Simulation summary

Mo$_4$W$_2$C$_5$Si (P3m1, no. 156), point defect $\mathrm{Sn_{Si}}$, 1 of 4 replaced by HSE -> energy of substitution 2.34 eV